DFT-r2SCAN predicts that CoCuNi2 (No. 10) has a formation energy of 0.06 eV/atom.
PET-OMAD-S (machine-learned potential) gives CsNaCdSe2 (I-4m2) (remark: without LO-TO splitting) a highest zone-center phonon of 242 cm-1.
DFT-r2SCAN gives NiCu2 (No. 164) (+1.5% uniaxial strain along [11-20]) a mean transverse strain of -0.463 %.
DFT-PBEsol predicts that HfSn3Zr4N2 (Fmmm) has a volume of 18.9 Å³/atom.